{"compound": "BaSr2CaS4", "space_group": "Cmmm", "method": "HSE06", "theoretical bandgap energy [eV]": 3.24}
{"compound": "ditungsten nitride", "space_group": "R-3m", "system": "under 8 GPa", "method": "HISS+SOC", "theoretical bandgap energy [eV]": 0.00}
{"compound": "alpha-beryllia", "system": "+1.2% uniaxial strain parallel to [1-100]", "method": "LDA", "theoretical bandgap energy [eV]": 7.47, "measured": "unstrained BeO (P63mc): band gap 10.6 eV"}
{"compound": "rubidium germyl", "space_group": "P21/m", "method": "HSE06", "theoretical bandgap energy [eV]": 3.23}